Calculated properties

According to DFT-LDA, tetragonal Al4Ba [#139] (under biaxial strain of +4.5% in the (001) plane) has a lowest optical phonon frequency at Γ (imaginary shown as negative) of 61.59 cm^-1.
At the LAK level, rock-salt TaC [Fm-3m] shows a bulk elastic modulus of 330 GPa. Experiment gives TaC (Fm-3m) a bulk modulus of 283 GPa (rock salt, single crystal, from measured single-crystal elastic constants).
At the MACE-MPA-0 (machine-learned potential) level, Ni2GeSi [P21] (-2.4% biaxial strain in the (001) plane) shows a total energy per atom referenced to zero strain of 7.708 meV atom⁻¹ and a ⟨σ_∥⟩ (tension positive) of -4.152 GPa.
According to DFT (PBE), monoclinic NiMnPd2O4 [#12] (keeping the Pd2CoNiO4 lattice) (remark: doubtful) has a largest local magnetic moment (spin contribution) of 2.697 Bohr magnetons.
According to WC, orthorhombic SnHf2GeO8 [#65] (under biaxial strain of +1.5% in the (010) plane) has a computed band gap E_g of 1.7 eV.
According to DFT-LDA, cubic ordered Ba0.75Ca0.25 [#225] (remark: doubtful) has a mean carrier speed at the Fermi energy of 2.109 10⁵ m/s.
At the rVV10 level, orthorhombic Mo3WSe2Te6 [#44] (shear strain of +2.25% between the [001] and [100] directions) shows a total energy per atom referenced to zero strain of 1.886 meV atom⁻¹ and a shear stress σ_s of 1.059 GPa.
According to DFT (PBEsol), orthorhombic TiSiO4 (titanium orthosilicate) [#65] has a ρ_calc of 4.249 g/cm³, a mean nearest-neighbour (NN) spacing of 1.826 Å, a lattice parameter along the a axis of 6.239 Å, a b-axis lattice constant of 6.294 Å, a c-axis lattice parameter of 2.785 Å and an average distance from the Ti site to its 6 nearest neighbors of 1.939 Å.
At the HSE06@PBE level, orthorhombic YF3 (yttrium(III) fluoride) [#62] (+4.5% (001) biaxial strain, out-of-plane dimension fixed) shows a computed smallest direct gap of 9.338 eV.
According to PET-MAD-S 1.6 (machine-learned potential), KNi2Se2 [I4/mmm] (+1% biaxial strain in the (001) plane) (remark: without LO-TO splitting) has a top zone-centre optical mode of 217 cm^-1.
According to DFT-LDA, trigonal ordered GaP0.5Sb0.5 [#156] (keeping the In2PSb lattice) (remark: without LO-TO splitting) has a top zone-centre optical mode of 269 cm^-1.
According to PET-OMAD-S (machine-learned potential), a sheet of Bi2InSbS6 has an E_f of -0.4 eV per atom.